Computed values

GaSb (space group F-43m), Si substituting for Sb at the Ga core of a 90° Shockley partial, Burgers vector 1/6⟨112⟩, line along ⟨110⟩, glide plane (111), core structure: glide set, with the double-period reconstruction, one defect per 17.3 Å of line by r²SCAN => distance from Si to its nearest atom (at the core, charge -1) 2.38 Å, Löwdin charge of Si (at the core, charge -1) -0.02 e, distance of its best site from the core's centre (charge -1) 4.6 Å, excess Voronoi volume of its best site in the clean core (charge -1) -3.3 %
SiC (space group P63mc), Si replacing C at the Si-core 90-degree Shockley partial dislocation in the basal plane, 4H polytype, Burgers vector 1/3⟨1-100⟩, line along ⟨11-20⟩, glide plane (0001), core structure: glide set, with the double-period reconstruction, one defect per 12.3 Å of line by r²SCAN => distance from Si to its nearest atom (in the bulk, charge 0) 2.15 Å, Löwdin charge of Si (in the bulk, charge 0) -0.21 e, relaxation volume (in the bulk, charge 0) 15.7 Å³